DFT results

Within PET-OMat-S (machine-learned potential), MoNb4 (space group R-3m) is found to have a mean atomic volume of 17.7 A^3/atom.

La6As2SbBi3 (space group C2/m) (-1% biaxial strain in the (010) plane) was studied in r2SCAN meta-GGA, where its cell length a equals 19.80 Å, its lattice parameter b equals 4.611 Å, its c-axis lattice parameter equals 9.103 Å, its mass per unit volume equals 7.117 g/cc, its mean nearest-neighbour (NN) spacing equals 3.159 Å and its shortest Bi nearest-neighbour distance equals 3.237 Å.

Within HSEsol, Cd3Mn9CN2 (space group P-3m1) is found to have a maximum local spin moment of 3.633 Bohr magnetons.

Within HSE06 hybrid DFT, Al6MnSi2 (space group P-62m) is found to have a formation energy of 0.14 eV per atom.

Within PET-OMat-S (machine-learned potential), IrGe (space group P2_1/c) is found to have a minimum optical phonon frequency ω_min at the Γ point (imaginary modes negative) of 76.89 cm⁻¹.

Ga4ZnMn5 (space group P4/mmm) (+0.8% biaxial strain parallel to (001)) was studied in DFT (PBEsol), where its mean atomic volume equals 12.8 A^3/atom.

W2SO5 (space group P4mm) (+1.2% shear, axes [001] and [110]) was studied in TM (remark: doubtful: it relaxed to a cell whose proportions differ from the given one's by over 8%), where its strain-induced change in total energy equals -0.244 meV/atom and its shearing stress equals 0.017 GPa.

NiCuAl2 (space group P4/mmm) (-1% biaxial strain in the (001) plane) was studied in LAK, where its calculated band-gap energy equals 0.00 eV.

Ni2PdCo7 (space group P3m1) was studied in DFT (PBEsol), where its formation energy equals 0.04 eV per atom.

AlCo5 (space group P4/mmm) (constrained to the Pt5Al lattice) was studied in BEEF-vdW, where its net magnetic moment μ equals 1.43 μ_B/atom.

MoW3Nb (space group Fmm2) (under 4 GPa pressure) was studied in MS-PBEl, where its density of electronic states g(E) within roughly 0.2 eV on either side of the Fermi level equals 0.432 states/eV per atom.

Within vdW-DF3-opt2, A15 Nb3Pt (space group Pm-3n) (-3% biaxial strain in the (110) plane, other dimensions held) is found to have a density of electronic states g(E) within roughly 0.2 eV on either side of the Fermi level of 1.179 states/eV per atom.